Computed values

[GFN1-xTB (tight binding)] Ge3C in P-4m2, No. 115: incompressibility = 96 GPa
[PBE+D3(BJ)] Li2Be2CS in P4mm: incompressibility = 91 GPa
[SevenNet-l3i5 (machine-learned potential)] MgCdZn2O4 in P3m1: incompressibility = 114 GPa
[PET-OMat-S (machine-learned potential)] GeSi4C5 in R3m: incompressibility = 200 GPa